DFT (PBEsol) gives rhombohedral GaAlNAs in R3m (at the lattice parameters of GaAlNP) a density of states within about 0.2 eV of the Fermi energy of 0.202 states/eV per atom.